Simulation summary

1. Eu2PBr (R-3m, No. 166), (11-20) face, 4.2 Å film: PBEsol ionization potential 2.58 eV
2. ordered PtS1.5Se0.5, neutral missing S atom (v(S)) (site 1 of 3) in a sheet, 36-atom cell: HSEsol (remark: doubtful) ionization potential 6.00 eV
3. orthorhombic zinc tin nitride (Pna2_1, No. 33), (100) face, 8.8 Å film: r2SCAN ionization potential 5.18 eV
4. Ca2MnI6 (R-3, No. 148), atomically thin sheet, 1 layer: rVV10 ionization potential 6.07 eV
5. ordered In0.75Ga0.25Se0.75S0.25 (Pm, No. 6), atomically thin sheet, 1 layer: LDA (remark: doubtful) ionization potential 5.96 eV
6. Cs4ZnAs2 (R-3m, No. 166), (11-20) face, 12.3 Å film: HISS+SOC ionization potential 2.58 eV
7. Ag2ZnGeS4 (Pmn2_1, No. 31), (110) face, 10.2 Å film: HSE03 ionization potential 6.09 eV
8. Gd3CuO6 (P-1), (110) surface, 5.9 Å film: HSE06 ionization potential 6.42 eV
9. MgCd2Hg2Se5 (I-4m2), (100) surface, 4.3 Å film: mTASK ionization potential 5.61 eV
10. Sc2CF2 (R-3m), sheet, 3 layers: r²SCAN+D3(BJ) ionization potential 5.05 eV
11. ScOCl (scandium oxide chloride), I substituting for Cl (I(Cl)) in a sheet, 1 in 8: r2SCAN (remark: doubtful) ionization potential 7.42 eV
12. La2ScTiO6 (P2_1/c, No. 14), (010) face, 11.3 Å film: HSE06 ionization potential 3.68 eV